Simulation summary

Se$_2$Zr (P6$_3$mc, No. 186) by r2SCAN+rVV10 shifted to the HSE06 gap -> ordinary refractive index at 589 nm 4.60, refractive index n$_c$ at 589 nm 3.43
LiNbO$_8$P$_2$ (C2/m, No. 12) by r2SCAN shifted to the HSE06 gap -> refractive index at 589 nm at 34° to the c axis 1.65, refractive index n$_b$ at 589 nm 1.68, refractive index at 589 nm for light polarized at 17° to a 1.71
BiO$_6$RuTi (P312, No. 149) by r2SCAN shifted to the HSE06 gap -> ordinary refractive index at 589 nm 3.41, refractive index n$_c$ at 589 nm 3.57
Ho2ZnS4 (Pnma) by r2SCAN shifted to the HSE06 gap -> n$_a$(589 nm) 2.43, refractive index n$_b$ at 589 nm 2.45, refractive index n$_c$ at 589 nm 2.43
Ca4MgSe5 (R-3m) by r2SCAN+rVV10 shifted to the HSE06 gap -> ordinary refractive index at 589 nm 2.38, refractive index n$_c$ at 589 nm 2.39
AgMg2InSe4 (I-42m) by r2SCAN+rVV10 shifted to the HSE06 gap -> ordinary refractive index at 589 nm 2.59, refractive index n$_c$ at 589 nm 2.54
In2TeS4 (I4/m) by r2SCAN+rVV10 shifted to the HSE06 gap -> ordinary refractive index at 589 nm 3.20, refractive index n$_c$ at 589 nm 2.58
N$_6$PuTh$_3$ (P-1, No. 2) by r2SCAN shifted to the HSE06 gap -> refractive index at 589 nm at 42° to the c axis 2.72, refractive index n at 29° from [010] (λ = 589 nm) 3.06, refractive index at 589 nm for light polarized at 35° to a 3.22
KNa2P3O6N3H3·2H2O (P-1) by r2SCAN shifted to the HSE06 gap -> refractive index at 589 nm for light polarized at 35° to a 1.57, refractive index n$_c$ at 589 nm 1.58, refractive index n at 47° from [010] (λ = 589 nm) 1.60
Br$_6$In$_2$MgPb (R3, No. 146) by r2SCAN shifted to the HSE06 gap + spin-orbit coupling -> ordinary refractive index at 589 nm 2.31, refractive index n$_c$ at 589 nm 2.23
F$_4$ORe (C2/c, No. 15) by r2SCAN+rVV10 shifted to the HSE06 gap -> refractive index at 589 nm for light polarized at 9° to a 1.70, refractive index at 589 nm nearly normal to the ab plane 1.74, refractive index n$_b$ at 589 nm 1.79
BaKNbSe$_4$ (P2$_1$/m, No. 11) by r2SCAN+rVV10 shifted to the HSE06 gap -> refractive index at 589 nm nearly normal to the ab plane 2.53, refractive index at 589 nm for light polarized at 5° to a 2.64, refractive index n$_b$ at 589 nm 2.66
CsErNb6Br18 (#163) by r2SCAN+rVV10 shifted to the HSE06 gap -> ordinary refractive index at 589 nm 2.22, refractive index n$_c$ at 589 nm 2.25
Br$_6$CsTlU (P-31c, No. 163) by r2SCAN+U shifted to the HSE06 gap -> ordinary refractive index at 589 nm 1.78, refractive index n$_c$ at 589 nm 1.73
BaO$_6$PdTe (P312, No. 149) by r2SCAN shifted to the HSE06 gap -> ordinary refractive index at 589 nm 2.25, refractive index n$_c$ at 589 nm 2.03
AgMo$_2$O$_8$Rh (P-3m1, No. 164) by r2SCAN shifted to the HSE06 gap -> ordinary refractive index at 589 nm 2.36, refractive index n$_c$ at 589 nm 2.22
Ga$_{23}$N$_5$O$_{27}$ (P1, No. 1) by r2SCAN shifted to the HSE06 gap -> refractive index n at 32° from [010] (λ = 589 nm) 2.01, refractive index at 589 nm at 57° to the c axis 2.02, refractive index at 589 nm for light polarized at 50° to a 2.02
FePdPt2O6 (Cmmm) by r2SCAN+U shifted to the HSE06 gap -> n$_a$(589 nm) 3.01, refractive index n$_b$ at 589 nm 3.09, refractive index n$_c$ at 589 nm 3.35
CsMgPS$_4$ (P2$_1$/m, No. 11) by r2SCAN+rVV10 shifted to the HSE06 gap -> refractive index at 589 nm at 30° to the c axis 2.15, refractive index n$_b$ at 589 nm 2.17, refractive index at 589 nm for light polarized at 11° to a 2.22
N$_6$Rb$_2$Re$_2$Th (C2/m, No. 12) by r2SCAN shifted to the HSE06 gap -> refractive index at 589 nm nearly normal to the ab plane 2.17, refractive index at 589 nm for light polarized at 5° to a 2.62, refractive index n$_b$ at 589 nm 2.64
C$_5$H$_{13}$N$_3$O$_4$S (P-1, No. 2) by r2SCAN+rVV10 shifted to the HSE06 gap -> refractive index at 589 nm for light polarized at 10° to a 1.53, refractive index at 589 nm nearly normal to the ab plane 1.83, refractive index n at 30° from [010] (λ = 589 nm) 1.89
AgPbBiCl6 (P-31c) by r2SCAN shifted to the HSE06 gap + spin-orbit coupling -> ordinary refractive index at 589 nm 2.29, refractive index n$_c$ at 589 nm 2.28
Be$_3$P$_3$Y (R-3, No. 148) by r2SCAN shifted to the HSE06 gap -> ordinary refractive index at 589 nm 3.81, refractive index n$_c$ at 589 nm 4.51
C$_{10}$H$_{16}$O$_2$ (P2$_1$, No. 4) by r2SCAN+rVV10 shifted to the HSE06 gap -> refractive index at 589 nm nearly normal to the ab plane 1.61, refractive index n$_b$ at 589 nm 1.64, refractive index at 589 nm for light polarized at 4° to a 1.71